{"formula": "Ge2ZrTiO8", "sg": "P-42m", "xc": "DFT-PBE", "enthalpy of formation [eV/atom]": -2.2}
{"formula": "Al4AsSb3", "sg": "P-4m2", "xc": "PET-MAD-S 1.6 (machine-learned potential)", "enthalpy of formation [eV/atom]": -0.3}
{"formula": "HZO", "sg": "Pmn21", "xc": "SevenNet-l3i5 (machine-learned potential)", "enthalpy of formation [eV/atom]": -3.4}
{"formula": "CoCuGa6", "sg": "P-6m2", "xc": "DFT-PBEsol", "enthalpy of formation [eV/atom]": 0.0}
{"formula": "WCu", "sg": "R-3m", "xc": "PET-OMat-S (machine-learned potential)", "enthalpy of formation [eV/atom]": 0.4}
{"formula": "Y4Pd4AlBi", "sg": "P4/m", "xc": "AM05", "remark": "doubtful: it includes the strain energy of another functional's geometry", "enthalpy of formation [eV/atom]": -0.8}
{"formula": "Mn2PdCdSb2", "sg": "Pm", "xc": "DFT-PBE", "remark": "doubtful: it includes the strain energy of another functional's geometry", "enthalpy of formation [eV/atom]": 0.0}
{"formula": "Fe2Ni", "sg": "I4/mmm", "xc": "DFT-r2SCAN", "remark": "doubtful: it includes the strain energy of another functional's geometry", "enthalpy of formation [eV/atom]": 0.0}
{"formula": "PtPdNi2", "sg": "Cm", "case": "spins ferromagnetic", "xc": "DFT (LDA)", "remark": "doubtful: it includes the strain energy of another functional's geometry", "enthalpy of formation [eV/atom]": 0.0}
{"formula": "Ge5HfN8", "sg": "I-4", "xc": "DFT-PBE", "remark": "doubtful", "enthalpy of formation [eV/atom]": -0.1}
{"formula": "Sn2SiGeS8", "sg": "Pmmm", "xc": "DFT-r2SCAN", "enthalpy of formation [eV/atom]": -0.2}
{"formula": "LaCN", "sg": "C2/m", "xc": "DFT (LDA)", "remark": "doubtful: it includes the strain energy of another functional's geometry", "enthalpy of formation [eV/atom]": -0.6}
{"formula": "BaTiO3", "sg": "Amm2", "expt.": "BaTiO3 (P4mm): formation enthalpy = -1659.8 kJ/mol (298 K)", "xc": "DFT-PBEsol", "enthalpy of formation [eV/atom]": -3.2}
{"formula": "orthorhombic zinc germanium nitride", "sg": "Pna21", "xc": "revPBE+D3(BJ)", "enthalpy of formation [eV/atom]": -0.3}
{"formula": "TaVO5", "sg": "Pm", "xc": "DFT (LDA)", "enthalpy of formation [eV/atom]": -2.8}
{"formula": "Ti3Hf2Nb3Si8", "sg": "Pmm2", "xc": "DFT-PBE", "enthalpy of formation [eV/atom]": -0.4}
{"formula": "MgHg2STe2", "sg": "P3m1", "xc": "DFT-PBEsol", "enthalpy of formation [eV/atom]": -0.4}
{"formula": "TbVB4", "sg": "Pbam", "xc": "DFT-PBE", "enthalpy of formation [eV/atom]": -0.7}
{"formula": "Si2CGe", "sg": "R3m", "xc": "LAK", "remark": "doubtful: it includes the strain energy of another functional's geometry", "enthalpy of formation [eV/atom]": 0.5}
{"formula": "TaTiN2", "sg": "Cm", "xc": "DFT-PBE", "remark": "doubtful: it includes the strain energy of another functional's geometry", "enthalpy of formation [eV/atom]": -1.0}
{"formula": "CaMnFeAs2", "sg": "I-4m2", "xc": "DFT-PBE", "remark": "doubtful: it includes the strain energy of another functional's geometry", "enthalpy of formation [eV/atom]": -0.5}
{"formula": "As2SbTe2S", "sg": "P-3m1", "xc": "DFT (LDA)", "enthalpy of formation [eV/atom]": 0.1}
{"formula": "ZrTlAlAs2", "sg": "P-4m2", "xc": "PET-OMat-S (machine-learned potential)", "enthalpy of formation [eV/atom]": -0.2}
{"formula": "MoCr6Co", "sg": "P-6m2", "xc": "DFT-PBEsol", "enthalpy of formation [eV/atom]": 0.4}